compound; case; method; remark; segregation energy from an interstitial site in bulk Au (negative if bound) [eV]
N segregated at the Σ5 (210)[001] symmetric tilt grain boundary in fcc Au; most favorable interstitial site, 1 solute per 0.76 nm² of boundary; DFT (r2SCAN); this method missed its lab check; -0.59